Simulation summary

La12PdAuIn4 intermetallic (P-62m, no. 189) / HSE (remark: doubtful: the cell and its end members may not have kept one structure) / formation energy referenced to the P-62m phases of La6PdIn2 and La6AuIn2: -4.300 meV/atom